DFT results

## intermediate in the aqueous cleavage of the Si-C bond of Si(OH)2F-CH3 (a cluster model of a low-k organosilicate) by F⁻, 3 further explicit waters, etchant at 1 mol/L, associative path; at this point: adduct
ωB97M-V/SMD//B3LYP-D4 results
WBI of the Si–C bond to the leaving group: 0.76
central Si atomic charge (IAO): 1.86 e
IAO atomic charge on the departing C atom: -0.94 e

## the second transition state in the aqueous cleavage of the Si-C bond of Si(CH2SiH3)(OH)2-CH2SiH3 (a cluster model of SiC or SiCO) by OH⁻, 3 further explicit waters, etchant at 1 mol/L, associative path; at this point: Si-C breaks and H transfer
ωB97M-V/SMD//B3LYP-D4 results
WBI of the Si–C bond to the leaving group: 0.20
central Si atomic charge (IAO): 1.77 e
IAO atomic charge on the departing C atom: -1.23 e